First-principles data

hydrogen at the Σ5 (210)[001] symmetric tilt grain boundary in fcc aluminum, solute swapped for an Al atom 0.3 Å from the plane of the boundary, one per 0.89 nm² of boundary area
functional: r²SCAN
remark: this method missed its lab check; the solute relaxes over 1 Å off that site
segregation energy from an interstitial site in bulk Al (negative if bound): -0.11 eV